First-principles data

When Mn_Hf in cotunnite HfO2 is calculated with r2SCAN, against HSE06's band edges, the acceptor CTL w.r.t. VBM is 2.08 eV.
When BaW2O6 (space group No. 63) is calculated with DFT-r2SCAN, the bulk modulus B is 173 GPa.
When the (100) surface of zircon-type YAsO4 (space group I41/amd) is calculated with DFT-r2SCAN, the EA (semi-local DFT) is 3.25 eV and the ionisation potential from a semi-local functional is 8.20 eV.
When the Ca5Sn2As6(100) surface (space group No. 55) is calculated with RPBE, the CO adsorption energy using the revised PBE functional of Hammer, Hansen and Nørskov is -0.32 eV.
When the CsCl-type TlI(100) surface (space group No. 221) is calculated with r2SCAN+rVV10, the surface energy per unit area is 0.30 J/m².
We ran RPBE on the (100) surface of Ti2C (space group Fd-3m) and found that its chlorine adsorption energy calculated with the RPBE functional is -2.488 eV.
We ran r2SCAN, from the Fermi surface on Sc4FeAl3 (space group No. 123) and found that its average plasma frequency is 3.31 eV.
We ran r2SCAN+U on V3BO6 (space group Pnma) and found that its bulk modulus B is 199 GPa.